DFT results

HfSeS [P3m1], temperature: 600, doping: 21 by scattering in proportion to the density of states in r²SCAN with spin-orbit coupling -> Seebeck coefficient at 600 K and an electron concentration of 10²¹ cm⁻³ with a scattering rate proportional to the density of states -100 uV/K, p-type Seebeck coefficient S (p = 10²¹ cm⁻³, T = 600 K, τ⁻¹ ∝ DOS) 36 uV/K
Li₂ThP₂ [P-3m1], temperature: 600, doping: 21 by scattering in proportion to the density of states in r²SCAN with spin-orbit coupling -> Seebeck coefficient at 600 K and an electron concentration of 10²¹ cm⁻³ with a scattering rate proportional to the density of states -78 uV/K, p-type Seebeck coefficient S (p = 10²¹ cm⁻³, T = 600 K, τ⁻¹ ∝ DOS) 99 uV/K
RbCuH₂ [C2/c], temperature: 600, doping: 21 by scattering in proportion to the density of states in r²SCAN with spin-orbit coupling -> Seebeck coefficient at 600 K and an electron concentration of 10²¹ cm⁻³ with a scattering rate proportional to the density of states -13 uV/K, p-type Seebeck coefficient S (p = 10²¹ cm⁻³, T = 600 K, τ⁻¹ ∝ DOS) 120 uV/K
Na₃VS₄ (sodium tetrathiovanadate) [I-43m], temperature: 600, doping: 21 by scattering in proportion to the density of states in r²SCAN with spin-orbit coupling -> Seebeck coefficient at 600 K and an electron concentration of 10²¹ cm⁻³ with a scattering rate proportional to the density of states -56 uV/K, p-type Seebeck coefficient S (p = 10²¹ cm⁻³, T = 600 K, τ⁻¹ ∝ DOS) 67 uV/K
Sr₃NbON₃ [R3m], temperature: 600, bands: hse06, doping: 21 by Boltzmann transport with scattering in proportion to the density of states (r²SCAN's bands fitted to HSE06's, with spin-orbit coupling) -> Seebeck coefficient at 600 K and an electron concentration of 10²¹ cm⁻³ with a scattering rate proportional to the density of states -176 uV/K, p-type Seebeck coefficient S (p = 10²¹ cm⁻³, T = 600 K, τ⁻¹ ∝ DOS) 29 uV/K
PdBr₂ (palladium dibromide) [Pnnm], temperature: 600, doping: 21 by scattering in proportion to the density of states in r²SCAN with spin-orbit coupling -> Seebeck coefficient at 600 K and an electron concentration of 10²¹ cm⁻³ with a scattering rate proportional to the density of states -175 uV/K, p-type Seebeck coefficient S (p = 10²¹ cm⁻³, T = 600 K, τ⁻¹ ∝ DOS) 48 uV/K
Fe3Se2S4 [P21/c], temperature: 600, doping: 21 by scattering in proportion to the density of states in r²SCAN with spin-orbit coupling -> Seebeck coefficient at 600 K and an electron concentration of 10²¹ cm⁻³ with a scattering rate proportional to the density of states -130 uV/K, p-type Seebeck coefficient S (p = 10²¹ cm⁻³, T = 600 K, τ⁻¹ ∝ DOS) 59 uV/K
In2HfCl6 [Fm-3m], temperature: 600, doping: 21 by scattering in proportion to the density of states in r²SCAN -> Seebeck coefficient at 600 K and an electron concentration of 10²¹ cm⁻³ with a scattering rate proportional to the density of states -172 uV/K, p-type Seebeck coefficient S (p = 10²¹ cm⁻³, T = 600 K, τ⁻¹ ∝ DOS) 49 uV/K
Ba₂CaMoO₆ [Fm-3m], temperature: 600, bands: hse06, doping: 21 by Boltzmann transport with scattering in proportion to the density of states (r²SCAN's bands fitted to HSE06's, with spin-orbit coupling) -> Seebeck coefficient at 600 K and an electron concentration of 10²¹ cm⁻³ with a scattering rate proportional to the density of states -74 uV/K, p-type Seebeck coefficient S (p = 10²¹ cm⁻³, T = 600 K, τ⁻¹ ∝ DOS) 210 uV/K
Mg₃NbON₃ [Pm-3m], temperature: 600, bands: hse06, doping: 21 by Boltzmann transport with scattering in proportion to the density of states (r²SCAN's bands fitted to HSE06's, with spin-orbit coupling) -> Seebeck coefficient at 600 K and an electron concentration of 10²¹ cm⁻³ with a scattering rate proportional to the density of states -51 uV/K, p-type Seebeck coefficient S (p = 10²¹ cm⁻³, T = 600 K, τ⁻¹ ∝ DOS) -3 uV/K
Tl₂TiCl₆ [Fm-3m], temperature: 600, doping: 21 by scattering in proportion to the density of states in r²SCAN -> Seebeck coefficient at 600 K and an electron concentration of 10²¹ cm⁻³ with a scattering rate proportional to the density of states -131 uV/K, p-type Seebeck coefficient S (p = 10²¹ cm⁻³, T = 600 K, τ⁻¹ ∝ DOS) 66 uV/K
Pb2MgWO6 [R-3], temperature: 600, bands: hse06, doping: 21 by Boltzmann transport with scattering in proportion to the density of states (r²SCAN's bands fitted to HSE06's, with spin-orbit coupling) -> Seebeck coefficient at 600 K and an electron concentration of 10²¹ cm⁻³ with a scattering rate proportional to the density of states -81 uV/K, p-type Seebeck coefficient S (p = 10²¹ cm⁻³, T = 600 K, τ⁻¹ ∝ DOS) 32 uV/K
Cs₂Ni₃S₄ [Fddd], temperature: 600, bands: hse06, doping: 21 by Boltzmann transport with scattering in proportion to the density of states (r²SCAN's bands fitted to HSE06's, with spin-orbit coupling) -> Seebeck coefficient at 600 K and an electron concentration of 10²¹ cm⁻³ with a scattering rate proportional to the density of states -118 uV/K, p-type Seebeck coefficient S (p = 10²¹ cm⁻³, T = 600 K, τ⁻¹ ∝ DOS) 102 uV/K
BaMg₂P₂ [P-3m1], temperature: 600, doping: 21 by scattering in proportion to the density of states in r²SCAN with spin-orbit coupling -> Seebeck coefficient at 600 K and an electron concentration of 10²¹ cm⁻³ with a scattering rate proportional to the density of states -49 uV/K, p-type Seebeck coefficient S (p = 10²¹ cm⁻³, T = 600 K, τ⁻¹ ∝ DOS) 63 uV/K
CeCu2P2 [P-3m1], temperature: 600, doping: 21 by scattering in proportion to the density of states in r²SCAN with spin-orbit coupling -> Seebeck coefficient at 600 K and an electron concentration of 10²¹ cm⁻³ with a scattering rate proportional to the density of states 55 uV/K, p-type Seebeck coefficient S (p = 10²¹ cm⁻³, T = 600 K, τ⁻¹ ∝ DOS) 116 uV/K
Tl₃NbS₄ [I-43m], temperature: 600, doping: 21 by scattering in proportion to the density of states in r²SCAN with spin-orbit coupling -> Seebeck coefficient at 600 K and an electron concentration of 10²¹ cm⁻³ with a scattering rate proportional to the density of states -4 uV/K, p-type Seebeck coefficient S (p = 10²¹ cm⁻³, T = 600 K, τ⁻¹ ∝ DOS) 97 uV/K
YAlH₆ [R-3m], temperature: 600, doping: 21 by scattering in proportion to the density of states in r²SCAN with spin-orbit coupling -> Seebeck coefficient at 600 K and an electron concentration of 10²¹ cm⁻³ with a scattering rate proportional to the density of states -37 uV/K, p-type Seebeck coefficient S (p = 10²¹ cm⁻³, T = 600 K, τ⁻¹ ∝ DOS) 85 uV/K